DFT results

amorphous BN with sp² bonding, reaction B-N + H2S → B-SH + H-N of one molecule with one B-N bond, one representative bond, d(B–N) = 1.51 Å, forming ∠B–N–B = 102° and 125°, attacked B bound to 3 N, leaving N to 3 B by r2SCAN+rVV10 (remark: the glass is a bond-switching model; the highest of 3 saddles; rough, as the saddle's unstable mode wasn't resolved; a higher saddle may lie on the way) -> zero-point correction to the transition-state energy (relative to the free gas and the empty glass) 0.14 eV
amorphous Ta3N5, reaction Ta-N + H2 → Ta-H + H-N of one molecule with one Ta-N bond, at one 2.01 Å bond picked as typical, with the attacked Ta bonded to 6 N, and the leaving N to 4 Ta at angles of 87°, 94° and 152° to the bond by r2SCAN+rVV10 (remark: a learned potential made the glass; the attacked bond doesn't fully break) -> zero-point correction to the transition-state energy (relative to the free gas and the empty glass) 0.12 eV
glassy GeS2, reaction S-S + H2O → S-OH + H-S of one molecule with one S-S bond, single S–S bond (2.06 Å) chosen for a low TS energy, attacked S with 1 S and 1 Ge neighbours, leaving S with 1 S and 1 Ge neighbours at an angle of 106° to the bond by r2SCAN+rVV10 (remark: a learned potential made the glass; other bonds change too) -> zero-point correction to the transition-state energy (relative to the free gas and the empty glass) 0.05 eV
Si(100)-(2×1) passivated with one Cl per dimer atom (two per dimer), etch step (*Si)2SiCl2 + Br(g) → (*Si)SiBrCl2 + *Si• (Br• breaking the Si-Si back bond; once the site has reacted with 1 Cl2), simulation cell with a 1.18 nm² cross-section parallel to the surface by r2SCAN+rVV10 (remark: includes the strain of a crowded layer; without the halogen atom's spin-orbit coupling) -> zero-point correction to the transition-state energy (relative to the separated reactants) 0.00 eV, zero-point correction to the adsorption energy before reaction 0.01 eV
glassy As2Se3, reaction As-Se + HF → As-F + H-Se of one molecule with one As-Se bond, attack on As bonded to 3 Se, cleaving one typical 2.4 Å bond to Se that bridges 2 As at 106° by r2SCAN+rVV10 (remark: a learned potential made the glass; the highest of 2 saddles; a higher saddle may lie on the way) -> zero-point correction to the transition-state energy (relative to the free gas and the empty glass) -0.02 eV
glassy La2Si2O7, reaction Si-O + HCl → Si-Cl + H-O of one molecule with one Si-O bond, one representative site: d(Si–O) = 1.69 Å, attacked Si neighbors 4 O, leaving O neighbors 2 Si + 1 La, ∠Si–O–X = 90°, 135° from this bond by r2SCAN+rVV10 (remark: a learned potential made the glass; other bonds change too; the highest of 3 saddles; leaves out any barrier to the bond's final parting; includes a lasting rearrangement of the glass) -> zero-point correction to the transition-state energy (relative to the free gas and the empty glass) 0.07 eV
fluorinated (111) facet of bixbyite In2O3 carrying 3.4 F per square nanometre, ligand transfer F* + SiCl3(CH3) → Cl* + SiFCl2(CH3), which hands Cl to a top In atom (originally bonded to 3 O and 3 F), simulation cell with a 1.78 nm² cross-section parallel to the surface by r2SCAN+rVV10 -> zero-point correction to the transition-state energy (relative to the separated reactants) 0.03 eV, zero-point correction to the reaction energy (from the separated reactants to the separated products) 0.02 eV
Ge(100)-(2×1), with one I on each dimer atom, etch step (*Ge)2(*GeI)GeI + Br(g) → (*Ge)2GeIBr + *GeI• (Br• breaking the Ge-Ge dimer bond), 1.28 nm² cell by r2SCAN+rVV10 (remark: its electronic state is in doubt; the etchant has already bound at the start; the saddle may be that of another motion; without the halogen atom's spin-orbit coupling) -> zero-point correction to the transition-state energy (relative to the separated reactants) 0.01 eV
clean InAs(001) beta2(2x4), reaction Sb(CH3)3(g) → Sb(CH3)2* + CH3* (dissociative adsorption) at the two atoms of one dimer (bare As and bare As), top dimer, 2.96 nm² surface cell by r2SCAN+rVV10 (remark: the saddle covers only part of the step) -> zero-point correction to the transition-state energy (relative to the separated reactants) -0.01 eV
amorphous Si4O5N2, reaction Si-N + HBr → Si-Br + H-N of one molecule with one Si-N bond, at one 1.62 Å bond picked for a low transition state, with the attacked Si bonded to 4 N, and the leaving N to 2 Si at an angle of 142° to the bond by r2SCAN+rVV10 (remark: a learned potential made the glass; the highest of 2 saddles; the attacked bond doesn't fully break) -> zero-point correction to the transition-state energy (relative to the free gas and the empty glass) 0.04 eV
hydroxyl-terminated α-Al2O3(0001), 15.3 bridging OH per nm², reaction O-AlMe(OiPr)* + O3 → O-AlMe(OCMe2-OOOH)* (oxidant's insertion; following O-H* + AlMe2(OiPr) → O-AlMe(OiPr)* + CH4; the grafted Al is bonded to one O and one OH of the surface), cell cross-section 1.37 nm² parallel to the surface by r2SCAN+rVV10 -> zero-point correction to the transition-state energy (relative to the separated reactants) -0.06 eV, zero-point correction to the reaction energy (from the separated reactants to the product) 0.10 eV
glassy MgAl2O4, reaction Al-O + HF → Al-F + H-O of one molecule with one Al-O bond, attack on Al with 4 O ligands, at one bond of length 1.76 Å selected for a low TS, leaving O attached to 2 Al and 1 Mg at 109° and 151° relative to the bond by r2SCAN+rVV10 (remark: a learned potential made the glass; other bonds change too; rough, as the saddle's unstable mode wasn't resolved; the attacked bond doesn't fully break; a higher saddle may lie on the way) -> zero-point correction to the transition-state energy (relative to the free gas and the empty glass) 0.05 eV
glassy Hf2Si2O5N2, reaction Hf-N + H2 → Hf-H + H-N of one molecule with one Hf-N bond, scission of a representative 2.46 Å bond, with 5 O and 3 N around the attacked hafnium and 1 Si and 3 Hf around the leaving nitrogen, whose other bonds lie 94°, 94° and 127° from it by r2SCAN+rVV10 (remark: a learned potential made the glass; rough, as the saddle's unstable mode wasn't resolved; a higher saddle may lie on the way) -> zero-point correction to the transition-state energy (relative to the free gas and the empty glass) 0.20 eV
glassy GeSe, reaction Ge-Ge + HCl → Ge-Cl + H-Ge of one molecule with one Ge-Ge bond, for a typical Ge–Ge bond of 2.47 Å, with 2 Se and 2 Ge neighbors on the attacked atom and 2 Se and 2 Ge on the leaving atom, whose other bonds make angles of 91°, 102° and 151° with this bond by r2SCAN+rVV10 (remark: a learned potential made the glass; the highest of 2 saddles; a higher saddle may lie on the way) -> zero-point correction to the transition-state energy (relative to the free gas and the empty glass) -0.01 eV
glassy LaAlO3, reaction Al-O + NH3 → Al-NH2 + H-O of one molecule with one Al-O bond, one representative site: d(Al–O) = 1.76 Å, attacked Al neighbors 4 O, leaving O neighbors 2 Al + 1 La, ∠Al–O–X = 120°, 134° from this bond by r2SCAN+rVV10 (remark: a learned potential made the glass; other bonds change too; the attacked bond doesn't fully break) -> zero-point correction to the transition-state energy (relative to the free gas and the empty glass) 0.01 eV, zero-point correction to the reaction energy (from the free gas and the empty glass) 0.12 eV
a-Si:H with 10 at.% H (H12Si108 model), reaction Si-Si + H2S → Si-SH + H-Si of one molecule with one Si-Si bond, at one 2.35 Å bond selected for its low-energy transition state, attacked Si coordinated to 4 Si, leaving Si to 4 Si at 99°, 104° and 119° to that bond by r2SCAN+rVV10 (remark: a learned potential made the glass; some cells of the glass have a lower form; the highest of 2 saddles) -> zero-point correction to the transition-state energy (relative to the free gas and the empty glass) -0.06 eV
borophosphosilicate glass with three B and two P to 14 Si (modelled as Si28B6P4O75), reaction Si-O + CH3OH → Si-OCH3 + H-O of one molecule with one Si-O bond, at one 1.63 Å bond picked for a low transition state, with the attacked Si bonded to 4 O, and the leaving O to 1 P and 1 Si at an angle of 151° to the bond by r2SCAN+rVV10 (remark: the glass is a bond-switching model; rough, as the saddle's unstable mode wasn't resolved) -> zero-point correction to the transition-state energy (relative to the free gas and the empty glass) 0.04 eV